| formula | case | functional | remark | result |
|---|---|---|---|---|
| 4H-silicon carbide | fluorine dopant on a carbon site complexed with a vanadium dopant on a silicon site, 4H polytype, charge +2, spin 1, on the hexagonal site of C and the quasi-cubic site of Si, about C1 symmetry, nucleus: V with 3 C at 1.99 to 2.03 Å and 1 F at 2.06 Å, part of the defect and with the most spin | DD-PBE0 on HSE06 geometries | transition-metal guests' couplings missed their lab check; the orbital term is left out, and may be large | isotropic ⁵¹V hyperfine coupling constant -76.9 MHz; vanadium-51 axial hyperfine parameter b (with A∥ = a + 2b) 13.7 MHz |
| Cl adsorbed on clean In0.5Ga0.5As(110), coverage 16.5 nm⁻² | reaction HCl(g) → Cl(surface) + 1/2 H2(g), 1.46 nm² slab cell | HSE06//r2SCAN+rVV10 | r2SCAN+rVV10 missed its lab check on metals; a rebuilt layer, which a real surface needn't reach; the alloy is an ordered stand-in | ΔEr averaged over coverage from 0 to this value -0.35 eV |
| reaction MoO2(acac)2* + O* → MoO2(acac)* + CH3C(O)2CHC(CH3)O* on Mo(321) precovered with 7.8 O per nm² | 1.67 nm² cell, acac: acetylacetonate | RPBE//rev-vdW-DF2 | the layer rearranges into a higher form than its reference, and a lower one may exist; only an estimate, as no saddle converged | activation energy relative to the separately adsorbed reactants 3.31 eV |
| the gas-phase addition WOF4 + HBr → W(OH)BrF4 | - | ωB97X-D3(BJ) | - | entropy change of the reaction at 298 K and 1 bar -126.4 J/(mol K); zero-point energy difference (products minus reactants) 11.6 kJ/mol |